{"compound": "BaCaCuGe₃", "space_group": "Fmmm", "method": "r²SCAN", "states at the Fermi level per eV per atom of its element (Ba 5d)": 0.18, "states at the Fermi level per eV per atom of its element (Ca 3d)": 0.16, "states at the Fermi level per eV per atom of its element (Cu 3d)": 0.045, "states at the Fermi level per eV per atom of its element (Ge 4s)": 0.006, "states at the Fermi level per eV per atom of its element (Ge 4p)": 0.15}